Computed values

the reaction Ti(CH3CH(CH3)O)(NH)* → Ti(NH)* + CH3CH(CH3)O* on N/Ti-terminated TiN(100) / rev-vdW-DF2 / Ti-O bond length in the transition state (breaking bond): 3.08 Å / magnitude of the TS imaginary frequency with the slab atoms held fixed: 55 cm^-1 / net Bader charge on the adsorbate in the activated complex: -0.43 e / ZPE correction to E<sub>a</sub>,fwd: -0.05 eV